* hexagonal Li7Ag2As3 (P63/m, no. 176): r2SCAN+rVV10 average volume per atom 16.5 A^3/atom